Simulation summary

Crystal  Space group  System  Functional  Remark  Result
CdPtW  P4/nmm  +3% biaxial strain in the (001) plane  r2SCAN  -  cell volume per atom 17 Å3/atom
AgAlTe2  R-3m  on the lattice of InAlTe2  PBEsol  -  mean nearest-neighbor separation 2.965 Å; average Ag-site bond length (6 nearest neighbors) 3.137 Å
LaBr2I  R-3m  -  HSE06+D3(BJ)  doubtful: the cell is unstable against strain in DFT  stiffness matrix element C11 52.82 GPa; stiffness matrix element C12 64.55 GPa; stiffness matrix element C13 13.36 GPa; stiffness matrix element C33 27.87 GPa; stiffness matrix element C44 12.31 GPa
WMoGe4  Cmmm  -  LDA  -  formation energy from the elements -0.1 eV/atom
SnCu2Au  P3m1  -  PBEsol  -  cell volume per atom 16 Å3/atom
ZnAgHf  P-6m2  -  HSE06  -  formation energy from the elements -0.1 eV/atom
AlAuYLi  F-43m  -  MACE-MPA-0 (machine-learned potential)  -  longitudinal acoustic velocity (polycrystalline average) 4.318 km s⁻¹; aggregate shear-wave velocity V_S 2.144 km s⁻¹; Debye temperature (elastic) 268.7 K
BiIn2LaTe4  P2/m  +3.6% biaxial strain in the (001) plane  PBEsol  -  strain energy 10.12 meV per atom; average in-plane normal stress (+ tensile, − compressive) 1.343 GPa